Calculated properties

Pt2SnSiSe2 (space group P21); r2SCAN+rVV10; volume: 19 Å³/atom
Ca3La7Ce3N13 (space group Cm); Boltzmann equation in r2SCAN; ratio of the best direction's lattice thermal conductivity to the worst's at 300 K by the Boltzmann equation in r2SCAN: 1.64; lattice thermal conductivity in its worst direction at 300 K by the Boltzmann equation in r2SCAN: 1.58 W/(m K); mean width of the phonons, as a share of their frequency, at 300 K by the Boltzmann equation in r2SCAN: 7.05 %; mean lattice thermal conductivity at 300 K by the Boltzmann equation in r2SCAN: 1.98 W/(m K)
Sr10As6O26 (space group P-3); r2SCAN meta-GGA; bulk modulus: 76 GPa
Cu2GaAlO4 (space group P-3m1); r2SCAN meta-GGA; theoretical least direct gap: 2.65 eV